compound; symmetry; system; theory; volume [Å³ per atom]
CrMgCs₂H₆; P3̄m1; -; r2SCAN; 18
Bi₂₅O₂₄Cl₂₇; Pm; spin-paired calculation; r2SCAN+rVV10; 22